Crystal, Symmetry, System, Method, Remark, Result
Br3Cl3Cs2KMo, No. 42, -, HSE06, -, volume 35.2 Å³/atom
B2F2O3Pb, No. 157, -, TASK, -, effective mass of electrons 1.09 m_e
BiAlO3, Pcca, -, mBEEF, doubtful: it includes the strain energy of another functional's geometry, ΔEf -2.29 eV/atom
As2BaIr2, No. 139, -, PBEsol, without LO-TO splitting, maximum zone-center phonon frequency (no LO-TO splitting) 262 cm^-1
Co3Hf2Mn, No. 166, "neutral vacancy on the Co sublattice (V_Co), 24-atom cell", HISS, -, "near-Fermi-level density of states (DOS, window half-width ≈ 0.4 eV) 0.403 states/eV per atom; DOS spin polarization near EF 1.08 %; net magnetic moment of the simulation cell (spin only) 22.33 μB; maximum site-projected spin moment 3.587 μB"
C5Mo2Si3, No. 8, "neutral vacancy on the Mo sublattice (V_Mo), 30-atom cell", HISS, "doubtful: the average over energy may be far from the value at the Fermi level itself, and can even change the other way", "near-Fermi-level density of states (DOS, window half-width ≈ 0.4 eV) 0.195 states/eV per atom"
(110)-oriented AgInSn2 surface, No. 123, 9.3 Å film, PBEsol, -, E_vac − EF 4.09 eV
(110)-oriented CoFe2Ni2Pt surface, No. 99, 7.3 Å film, PBEsol, -, net magnetization 1.47 Bohr magnetons per atom
(001)-oriented SnZr2 surface, No. 62, 18.2 Å film, SG4, -, computed band gap Eg 0.00 eV
AlMn2O6, -, "(10-10) film, about 8 Å thick (on the ordered crystal's own axes), with Zn for the outermost Mn", PBEsol, -, "near-Fermi-level density of states (DOS, window half-width ≈ 0.2 eV) 0.351 states/eV per atom; maximum site-projected spin moment 1.646 μB"
cadmium sulfide, No. 160, "neutral vacancy on the S sublattice (V_S) (site 2 of 4), 32-atom cell, Cd-rich", r2SCAN, -, formation enthalpy 1.44 eV
CoCr4Fe3Mn3Si5, No. 160, -, r2SCAN, doubtful, mass density 6.573 g cm⁻³; mean NN distance 2.426 Å; lattice constant a 8.079 Å; lattice constant c 9.919 Å; mean Cr–neighbor distance (14 nearest neighbors) 2.641 Å; mean Co–neighbor distance (14 nearest neighbors) 2.646 Å